| Compound | Space group | System | Theory | Remark | Result |
|---|---|---|---|---|---|
| amorphous HfO2 between TiN(001) electrodes | - | N atom (bonded to 6 Ti at 2.11 to 2.13 Å; 4.2 Å into the electrode from the electrode's outer plane) in a stack | LAK ΔSCF on r2SCAN geometries | atoms' shifts narrowly missed their lab check; one small model of the interface; the stack has a lower, rebuilt form | N 1s binding energy relative to the Fermi level, calibrated to one measured line 397.06 eV; relative N 1s binding energy (mean line inside the electrode set to zero) 0.00 eV |
| Sn⁺ + OH + 2e⁻ product channel in the electron ionization of gas-phase Sn(OH) | - | - | ωB97M-V//ωB97X-D3(BJ) | not checked against measurements | thermodynamic energy threshold E_thr at 0 K 10.75 eV |
| gas-phase dissociation TeCl(OMe) → TeCl + OCH3 | - | - | ωB97M-V//ωB97X-D3(BJ) | not checked against measurements | energy required to break the bond at T = 0 K 2.13 eV |
| gas-phase reaction ZnEt2 + H2S → ZnEt(SH) + C2H6 | - | - | r2SCAN-D4//PBE0-D3(BJ) | not checked against measurements; the barrier from the reactants' complex may be much higher | single-step enthalpy barrier at 298 K from separated reactants 45.6 kJ mol⁻¹ |
| 2H-WS2 (space group P63/mmc) doped with 2.3×10²¹ cm⁻³ tantalum occupying 12.5% of the tungsten sites | - | ordered uncharged dopants in a bulk layered crystal, r2SCAN+rVV10-optimized lattice of the undoped material, spin-orbit effects ignored | TASK on r2SCAN+rVV10 geometries | the same calculation in HSE06 missed its lab check | optical mass m_opt of the pristine host in the rigid-band approximation (RBA) at equivalent hole doping 0.829 mₑ; unscreened Drude plasma frequency of the pure host with equivalent rigid-band hole doping 1.96 eV |
| gas-phase dissociative ionization e⁻ + GeEt3 → GeEt2 + C2H5⁺ + 2 e⁻ | - | - | ωB97M-V//ωB97X-D3(BJ) | not checked against measurements | thermodynamic energy threshold E_thr at 0 K 9.87 eV |
| H-covered Co(0001) (1 ML, fcc sites) | - | HfCl4 adsorbed, surface cell area 0.84 nm² | rev-vdW-DF2//r2SCAN+rVV10 | not checked against measurements | molecular adsorption energy (negative if bound) -0.41 eV |
| amorphous In-Ga-Zn oxide (In:Ga:Zn = 3:1:2) | - | 36 In atoms, defect-free, quenched sample 5 | r2SCAN with semicore states | such values missed their lab check, which had only other elements; a learned potential made the glass | average absolute nuclear quadrupole coupling constant C_Q of ¹¹⁵In across all sites 213 MHz; mean absolute ¹¹⁵In C_Q of the 4 InO4 sites 263 MHz; mean absolute ¹¹⁵In C_Q of the 20 InO5 sites 213 MHz; mean absolute ¹¹⁵In C_Q of the 12 InO6 sites 197 MHz |
| amorphous multicomponent oxide with In, Ga and Zn cations in a mole ratio of 3:1:1 | - | O atom (bonded to 2 In and 1 Ga; 3.70 Å from the defect) at interstitial H (charge -1; as a hydroxyl; nearest metals In at 2.7 Å, In at 2.7 Å, In at 2.9 Å, In at 3.0 Å and Ga at 3.0 Å) | r²SCAN | such values missed their lab check; a learned potential made the glass; metals trap two of the electrons, and in HSE06 such forms are almost never as stable as charge +1 | ¹⁷O quadrupolar coupling constant C_Q 5.40 MHz; EFG asymmetry parameter η 0.69 |
| diamond cubic Si | Fd-3m | B on Si's site next to Bi on Si's site, charge 0, atom: B with 3 Si at 2.06 to 2.07 Å and 1 Bi at 2.40 Å, part of the defect | PBEsol ΔSCF on r2SCAN geometries | such values missed their lab check, which had only other elements; one k-point can split like atoms by about 0.3 eV | B 1s core-level binding energy shift relative to substitutional B on the Si site in charge state -1 0.63 eV |
| CF3C(O)CC(CF)O(ads) → CC(O)CC(CF3)O(ads) + F(ads) on Al-terminated θ-phase CuAl2(001) | - | - | RPBE//rev-vdW-DF2 | the surface itself rearranges | reaction barrier measured from the adsorbed reactant 0.30 eV |
| titanium nitride | Fm-3m | free-standing [110] nanowire (d = 0.75 nm), 14-atom Ti7N7 repeat unit, axial transport at 300 K | RPBE on rescaled r2SCAN geometries | not checked against measurements | ballistic conductance for a Fermi level shift of -0.2 eV 3.03 G₀; ballistic conductance for a Fermi level shift of -0.1 eV 2.55 G₀; ballistic conductance for a Fermi level shift of +0.1 eV 1.93 G₀; ballistic conductance for a Fermi level shift of +0.2 eV 3.50 G₀ |
| MoCl2* → MoCl* + Cl* on Mo(110) with 7.1 × 10¹⁴ Cl atoms/cm² present beforehand | - | supercell area of 1.12 nm² | harmonic transition-state theory on r2SCAN+rVV10//rev-vdW-DF2 | the same calculation in rev-vdW-DF2 missed its lab check on clean surfaces' barriers; the layer rearranges into a higher form than its reference, and a lower one may exist; the saddle has no imaginary mode on a rigid slab | lg(k_fwd/s⁻¹) at 200 °C 6.8; lg(k_fwd/s⁻¹) at 300 °C 7.8; lg(k_fwd/s⁻¹) at 400 °C 8.5; log10 of the reverse rate coefficient in s⁻¹ per surface site at 300 °C, for unit coverages of the reacting species 6.3 |
| one Ti atom on free-standing monolayer 1H-MoS2 with a vacancy of one Mo and all its six S neighbours | - | - | RPBE on r2SCAN+rVV10 geometries | the same calculation in r2SCAN+rVV10 missed its lab check; the empty opening is metastable | maximum binding energy over all sites, relative to the free atom (positive = bound) 6.97 eV; most favourable site energy, adatom on the perfect sheet taken as zero -4.89 eV |
| (1 1 -2 10) symmetric tilt boundary about the [1-100] axis in hexagonal close-packed Ru | - | - | RPBE | the same calculation in r2SCAN missed its lab check | excess energy of the grain boundary per unit area 1.916 J m-2 |
| Hf0.5Zr0.5O2 in the tetragonal P42/nmc structure with Ga replacing 6.25% of the cations, charge-balanced by vacancies on 1.56% of the O sites | - | on a (001) polar-phase template at 0% epitaxial strain, in its own energetically favored orientation, one Hf15Zr15Ga2O63 quasirandom configuration | GGA-PBEsol | not checked against measurements; the tetragonal cell is distorted, and is tetragonal only on average | calculated band gap (counting any defect levels) 4.09 eV |
| scandium trialuminide | Pm-3m | ordered fcc (L1_2), tensile axis ∥ [100], σij = 0 except for the axial component | r²SCAN | - | length of the most stretched Al–Al bond at 0% tensile strain 2.887 Å; length of the most stretched Al–Al bond at 1% tensile strain 2.899 Å; length of the most stretched Al–Al bond at 2.5% tensile strain 2.918 Å; length of the most stretched Al–Al bond at 5% tensile strain 2.951 Å; length of the most stretched Al–Al bond at 7.5% tensile strain 2.983 Å; length of the most stretched Al–Al bond at 10% tensile strain 3.017 Å |
| OH/NH-covered β-Si3N4(0001), with 6.0 OH nm⁻² and 6.0 NH nm⁻² | - | HfCl4 adsorbed, surface cell area 1.50 nm² | optB88-vdW//r2SCAN+rVV10 | not checked against measurements; includes a surface proton's move; the slab has a lower form | molecular adsorption energy (negative if bound) -1.51 eV |
| NbBr4⁻ + Br dissociation channel of electron attachment to an isolated NbBr5 molecule | - | - | B2GP-PLYP-D3(BJ)//ωB97X-D3(BJ) | not checked against measurements | thermodynamic energy threshold E_thr at 0 K -0.22 eV |
| aluminum nitride | P63mc | lattice N atom given an initial recoil energy, wurtzite, coordinated by 4 Al, 192-atom supercell at 0 K, recoil direction about 3° from [000-1] and 3° from the direction to a bonded neighbor, impact parameter 0.1 Å with the Al atom 1.9 Å ahead, single trajectory at a recoil energy of 117 eV | PBEsol on r2SCAN geometries | not checked against measurements | maximum potential energy along the trajectory relative to the perfect crystal 73.47 eV |
| amorphous Si4O5N2 | - | one N2 molecule, at one cell's lowest site, centred 3.06 Å from the nearest atom of the undisturbed glass, closest contact N to O 2.93 Å | r2SCAN on r2SCAN+rVV10 geometries | not checked against measurements; a learned potential made the glass | energy of solution from the gas phase (negative if energetically favourable) -0.03 eV |
| wurtzite ZnO with 4.17% Ca on the cation sublattice | - | zero stress, one Zn46Ca2O48 special quasirandom structure (SQS) | HSE06 | not checked against measurements | a-axis lattice parameter 3.270 Å; c-axis length 5.235 Å |
| short-circuited Mo(110)/Hf0.5Zr0.5O2(001)/Mo(110) capacitor with a polar Pca2_1 film | - | film: ordered alloy of 8 cation planes, electrodes: bcc Mo strained to the film, interfaces: abrupt, single domain, P reference: cubic fluorite, added O at top interface: 1/2 per outermost cation, P direction: away from top interface | TASK on r2SCAN+rVV10 geometries | the same calculation in HSE06 missed its lab check | electron injection barrier at the electrode from which the polarization points away 1.73 eV; n-type SBH (polarization into the interface) 1.70 eV; hole barrier height for polarization directed away from the interface 3.60 eV; hole Schottky barrier height with polarization pointing toward the interface 3.63 eV |
| gas-phase ion-pair formation e⁻ + GaCl2(NMe3) → GaCl(NMe3)⁺ + Cl⁻ + e⁻ | - | - | ωB97M-V//ωB97X-D3(BJ) | not checked against measurements | thermodynamic energy threshold E_thr at 0 K 6.75 eV |